Task: estimate the optB86b-vdW result for ZrRhCuSi2 (space group I-4m2, tetragonal).
Answer: average DOS within approximately ±0.4 eV of the Fermi level 0.490 states/eV per atom

Task: estimate the r²SCAN+SOC result for Ta2NbMo8 (space group C2/m, monoclinic).
Answer: average DOS within approximately ±0.4 eV of the Fermi level 0.497 states/eV per atom

Task: estimate the WC result for Ti4Co7Ge6 (space group Im-3m, cubic).
Answer: average DOS within approximately ±0.4 eV of the Fermi level 0.762 states/eV per atom

Task: estimate the r²SCAN-L result for the point defect N_Te (site 2 of 2) in mitrofanovite Pt3Te4 (1 out of 16).
Answer: average DOS within approximately ±0.4 eV of the Fermi level 0.377 states/eV per atom

Task: estimate the DFT (r2SCAN) result for VMo2 (space group I4/mmm, tetragonal).
Answer: average DOS within approximately ±0.4 eV of the Fermi level 0.547 states/eV per atom

Q: What does v2-sregTM give for CuAl2O4 (space group I4_1/amd, tetragonal)?
A: The average DOS within approximately ±0.4 eV of the Fermi level is 0.439 states/eV per atom, the spin polarization around the Fermi energy is -90.33 % and the highest spin magnetic moment among all atomic sites is 0.663 μB.

Q: What does hybrid DFT (HSE06) give for the neutral point defect Va_O in Ba3MgO (space group Pm-3m, cubic) (40-atom simulation cell)?
A: The average DOS within approximately ±0.4 eV of the Fermi level is 0.842 states/eV per atom.

Q: What does DFT (r2SCAN) give for Rb substituting for K in scheelite-type KRuO4 (1 in 4)?
A: The average DOS within approximately ±0.4 eV of the Fermi level is 0.408 states/eV per atom, the spin polarization around the Fermi energy is 82.65 %, the net spin magnetization integrated over the cell is 4 μB and the highest spin magnetic moment among all atomic sites is 0.445 μB.

Q: What does r²SCAN+SOC give for the point defect Cl_O in Rb2AcOsO6 (space group Fm-3m, cubic) (16.7% Cl doping)?
A: The average DOS within approximately ±0.4 eV of the Fermi level is 0.530 states/eV per atom.

Task: estimate the hybrid DFT (HSE06) result for the point defect Bi_Ru in Ba3ZrRu2O9 (space group P6_3/mmc, hexagonal) (1 out of 4) (remark: doubtful: the cell isn't fully relaxed).
Answer: average DOS within approximately ±0.4 eV of the Fermi level 0.111 states/eV per atom

Q: What does WC give for the point defect C_N (site 1 of 7) in Zr2Ti2Cr3N7 (space group R3m, rhombohedral) (14.3% C doping)?
A: The average DOS within approximately ±0.4 eV of the Fermi level is 0.442 states/eV per atom, the spin polarization around the Fermi energy is 16.49 %, the net spin magnetization integrated over the cell is 6.569 μB and the highest spin magnetic moment among all atomic sites is 2.357 μB.

Task: estimate the BEEF-vdW result for MnN (space group I4/mmm, tetragonal).
Answer: average DOS within approximately ±0.4 eV of the Fermi level 0.488 states/eV per atom and highest spin magnetic moment among all atomic sites 3.019 μB
Experimentally, MnN (θ, tetragonally distorted rocksalt, I4/mmm) has an ordered moment of 3.3 μB (for Mn, 298 K, neutron powder diffraction).

Q: What does hybrid DFT (HSE06) give for the point defect Ti_Cr (next to 2 Br and 4 Te) in a sheet of Cr2Te2BrI (1 out of 12)?
A: The average DOS within approximately ±0.4 eV of the Fermi level is 0.101 states/eV per atom, the spin polarization around the Fermi energy is 67.83 %, the net spin magnetization integrated over the cell is 34.21 μB and the highest spin magnetic moment among all atomic sites is 3.351 μB.

Task: estimate the hybrid DFT (HSE06) result for the point defect Ag_Rh in V6RhGa (space group Pm-3, cubic) (1 out of 4).
Answer: average DOS within approximately ±0.4 eV of the Fermi level 0.749 states/eV per atom

Task: estimate the hybrid DFT (HSE06) result for the point defect Al_Si (next to 6 Cr and 4 Si) in Cr3Si4 (space group I4/mmm, tetragonal) (1 out of 20).
Answer: average DOS within approximately ±0.4 eV of the Fermi level 0.207 states/eV per atom

Task: estimate the r²SCAN+D3(BJ)-ATM result for a neutral Al vacancy in PtCuAl (space group P-3m1) (36-atom cell).
Answer: average DOS within approximately ±0.4 eV of the Fermi level 0.328 states/eV per atom

Q: What does r²SCAN+SOC give for the neutral point defect Va_Ca in Ca2YAu3 (space group Cmmm, orthorhombic) (24-atom simulation cell)?
A: The average DOS within approximately ±0.4 eV of the Fermi level is 0.594 states/eV per atom.

Q: What does PBEsol+SOC give for Y2BiO2 (space group I4/mmm, tetragonal)?
A: The average DOS within approximately ±0.4 eV of the Fermi level is 0.134 states/eV per atom.

Q: What does hybrid DFT (HSE06) give for Hf6TiC7 (space group R-3m, rhombohedral)?
A: The average DOS within approximately ±0.4 eV of the Fermi level is 0.101 states/eV per atom.

Task: estimate the DFT (PBEsol) result for Sb substituting for Bi in Pt5GaBi (space group P4/mmm) (1 in 4).
Answer: average DOS within approximately ±0.4 eV of the Fermi level 0.381 states/eV per atom

Task: estimate the hybrid DFT (HSE06) result for YNiSn (space group P31m, trigonal).
Answer: average DOS within approximately ±0.4 eV of the Fermi level 0.302 states/eV per atom

Q: What does DFT-LDA give for an isolated sheet of ScTe3?
A: The average DOS within approximately ±0.4 eV of the Fermi level is 0.296 states/eV per atom.

Q: What does AM05 give for the neutral point defect Va_Pd (12-fold site) in La2Pd5Ge2 (space group P4/mmm, tetragonal) (36-atom simulation cell)?
A: The average DOS within approximately ±0.4 eV of the Fermi level is 0.471 states/eV per atom.

Q: What does DFT (r2SCAN) give for the point defect Fe_Ru (site 1 of 2) in Ru2PtCoAl4 (space group P4/mmm, tetragonal) (1 out of 8)?
A: The average DOS within approximately ±0.4 eV of the Fermi level is 0.306 states/eV per atom, the spin polarization around the Fermi energy is -14.34 %, the net spin magnetization integrated over the cell is 4.355 μB and the highest spin magnetic moment among all atomic sites is 1.625 μB.

Task: estimate the DFT (PBEsol) result for W2B (space group I4/mcm).
Answer: average DOS within approximately ±0.4 eV of the Fermi level 0.547 states/eV per atom

Q: What does HSE03 give for the point defect Ta_V (site 1 of 3) in NbVNi (space group Amm2, orthorhombic) (1 out of 12)?
A: The average DOS within approximately ±0.4 eV of the Fermi level is 0.837 states/eV per atom.

Task: estimate the DFT-LDA result for Sc2ZrNi4Si4 (space group Immm, orthorhombic).
Answer: average DOS within approximately ±0.4 eV of the Fermi level 0.533 states/eV per atom

Q: What does DFT (r2SCAN) give for the point defect O_N (site 1 of 7) in ZrTi5NbN7 (space group Cm, monoclinic) (1 out of 21)?
A: The average DOS within approximately ±0.4 eV of the Fermi level is 0.412 states/eV per atom.

Task: estimate the HSE06+D3(BJ) result for the neutral point defect Va_Se (site 4 of 5) in TaSn4Se10 (space group P-3m1, trigonal) (45-atom simulation cell) (remark: doubtful: the cells may differ in a second way, such as a distortion that only some of them made, so their differences needn't come from the stated change).
Answer: average DOS within approximately ±0.4 eV of the Fermi level 0.056 states/eV per atom

Q: What does DFT (r2SCAN) give for the point defect W_Cr in Cr2GaC MAX phase (1 out of 16)?
A: The average DOS within approximately ±0.4 eV of the Fermi level is 0.784 states/eV per atom.

Q: What does DFT (PBEsol) give for Ru7Ge2Si5 (space group P4/mmm, tetragonal)?
A: The average DOS within approximately ±0.4 eV of the Fermi level is 0.179 states/eV per atom.

Q: What does DFT (r2SCAN) give for the neutral point defect C_i in WPd4 (space group R-3m, rhombohedral) (35-atom simulation cell)?
A: The average DOS within approximately ±0.4 eV of the Fermi level is 0.915 states/eV per atom.